First-principles data

Task: estimate the DD-PBE0 on HSE06 geometries result for a Si–vacancy defect pair (Si_Y–V_O) in bixbyite yttrium oxide (q = 0, S = 1/2, 6-fold coordinated Y site with a mean O–Y distance of 2.28 Å, approximate C1 symmetry) (remark: this charge is never the stable one).
Answer: total oxygen spin population 0.28 electrons, total silicon spin population 0.42 electrons and total yttrium spin population 0.29 electrons